Simulation summary

We ran r²SCAN on Ca2BiBr [#166] (-1% [0001] uniaxial strain) (remark: without LO-TO splitting) and found that its highest zone-center phonon is 200 cm⁻¹. When Ta4C3Si [Pmm2] is calculated with HSE06 (remark: without LO-TO splitting), the highest zone-center phonon is 642 cm⁻¹. We ran r²SCAN on BaZnOSe [#156] (at the lattice parameters of BaZnOTe) (remark: without LO-TO splitting) and found that its highest zone-center phonon is 505 cm⁻¹. When CuHf2As3 [#115] is calculated with r²SCAN (remark: without LO-TO splitting), the highest zone-center phonon is 218 cm⁻¹. When ZrNbGe2Sb2 [P4mm] (-3% biaxial strain in the (001) plane) is calculated with PBEsol (remark: without LO-TO splitting), the highest zone-center phonon is 250 cm⁻¹. We ran HSE06 on IrPdO4 [#65] (remark: without LO-TO splitting) and found that its highest zone-center phonon is 756 cm⁻¹. We ran PBEsol on LiInZrSe3 [P21/m] (remark: without LO-TO splitting) and found that its highest zone-center phonon is 431 cm⁻¹. When Ba5AsP7 [#8] is calculated with PBEsol (remark: without LO-TO splitting), the highest zone-center phonon is 422 cm⁻¹. When CdZn5S4Te2 [#156] is calculated with PBEsol (remark: without LO-TO splitting), the highest zone-center phonon is 331 cm⁻¹. We ran r²SCAN on ordered BaS0.5Te0.5 [#166] (remark: without LO-TO splitting) and found that its highest zone-center phonon is 172 cm⁻¹. We ran HISS+SOC on HgBe2S2Se [#160] (remark: without LO-TO splitting) and found that its highest zone-center phonon is 618 cm⁻¹. When Cu2CdSiSSe3 [#8] (+1.6% uniaxial deformation along [100], cell otherwise fixed) is calculated with HSE06 (remark: without LO-TO splitting), the highest zone-center phonon is 468 cm⁻¹. When Cd6SeS3Te2 [C2] (+1.2% shear strain between [100] and [010]) is calculated with HSE06 (remark: without LO-TO splitting), the highest zone-center phonon is 265 cm⁻¹. We ran PBE0+SOC on Zn2TiGeO6 [R3] (remark: without LO-TO splitting) and found that its highest zone-center phonon is 789 cm⁻¹. We ran r²SCAN on VNiPt2 [P4/mmm] (remark: without LO-TO splitting) and found that its highest zone-center phonon is 226 cm⁻¹. When Sr4TeSI2 [#10] is calculated with PET-OMat-S (machine-learned potential) (remark: without LO-TO splitting), the highest zone-center phonon is 207 cm⁻¹.